Computed values

compound, space group, case, functional, result
intermetallic TaNi₂Zn, Fm-3m, -, DFT (r2SCAN), volume 12.8 Å³ per atom
InCl (indium chloride), Fm-3m, start: HSE06, derived from G₀W₀@HSE06, widening of HSE06's gap by G0W0 0.99 eV
CoMoO(PO₄), Imma, -, r²SCAN+U, spin polarisation of a current along its best direction 0.0 %; largest altermagnetic splitting 0.00 eV; mean altermagnetic splitting 0.000 eV; lead of the best altermagnetic order over the best other -1.4 meV per magnetic atom
Rb₂Bi₂(SeO₃)₃F₂, Cm, -, r²SCAN+rVV10, bulk modulus 47 GPa